Calculated properties

## CsVN2 (space group Fd-3m, #227)
DFT-HSE06 results
bulk modulus: 120 GPa